When orthorhombic Ca₆MgAg₂ (Immm, #71) is calculated with r²SCAN, the theoretical band gap Eg is 0.00 eV.
When a tetragonal AgHg₂GaSe₄(1 1 0) slab (I4̄, #82) is calculated with r2SCAN+rVV10, the surface energy per unit area is 0.43 J/m^2.
When the (0 1 0) surface of lakargiite (CaZrO₃) is calculated with r2SCAN+rVV10, the surface energy per unit area is 1.48 J/m^2.
We ran RPA, on RPBE's structures on the (110) surface of Heusler Co2TiAl (Fm-3m) (sites: 1) and found that its hydrogen adsorption energy in the random phase approximation is -0.87 eV.
We ran r²SCAN on tetragonal LiIn₃As₂S₂ (P4̄m2, #115) and found that its G is 23 GPa and its Young's modulus is 59 GPa.
We ran r²SCAN on an orthorhombic TiW₃B₄(1 0 0) slab (Amm2, #38) and found that its surface energy per unit area is 3.51 J/m^2.
We ran r2SCAN+rVV10 on orthorhombic BiNb₂O₆F (Imma, #74) and found that its theoretical density is 5.96 g/cc and its cohesive energy (E_coh) is 5.95 eV/atom.
We ran HSE06 on CsHoZnSe3 (Cmcm) (remark: 4f levels left out) and found that its theoretical direct band gap is 3.13 eV and its theoretical Eg^SOC is 3.01 eV.
We ran r²SCAN on a neutral N vacancy in tetragonal Hf₄N₅ (I4/m, #87) and found that its total magnetic moment change ΔM upon vacancy formation is 0.00 μB.
We ran RPBE on a rhombohedral Pd₃Se₈(101̄1) slab (R3̄, #148) (remark: relaxed again to a volume 8% larger than its try's) and found that its H adsorption energy (RPBE) is 0.05 eV, its O adsorption energy (RPBE) is 1.89 eV and its DFT-RPBE ΔΔE_ads(H − O) is -1.83 eV.
We ran r²SCAN on triclinic Mg₇ZnSb₈F₄₀ (P1, #1) and found that its G is 28 GPa and its Young's modulus is 71 GPa.
We ran r²SCAN on YNiCu (Cmcm) and found that its volume per atom is 16.7 Å^3/atom.
When cubic Tm₃Pd₈Sb₄ (Fm3̄m, #225) is calculated with r²SCAN, the G is 33 GPa and the Young's modulus is 90 GPa.
When orthorhombic Ti₃InO (Cmcm, #63) is calculated with r2SCAN+rVV10, the elongation of the Wulff shape is 1, the particle flatness (Wulff model) is 1.028, the area fraction of the dominant facet family in the Wulff shape is 26 %, the mean specific surface energy of the Wulff polyhedron is 1.96 J/m^2, the formation energy E_f of 5 nm NPs is -1.081 eV/atom and the sphericity Ψ of the equilibrium particle shape is 0.95.
When a tetragonal CdAs₂(1 1 0) slab (I4₁22, #98) is calculated with r2SCAN+rVV10 (remark: about 0.7 eV more on a face of like energy), the semilocal electron affinity χ = E_vac − EC is 3.81 eV and the semilocal IP is 4.42 eV.
When a hexagonal Hf₅Sn₃B(101̄0) slab (P6₃/mcm, #193) is calculated with r²SCAN, the surface energy per unit area is 1.42 J/m^2.